First-principles data

crystal & symmetry & theory & formation energy [eV atom⁻¹] & lab value \\
\hline
stannic oxide & R32 & SevenNet-0+D3(BJ) (machine-learned potential) & -1.3 & SnO2 (rutile, P42/mnm): formation enthalpy -138.8 kcal/mol \\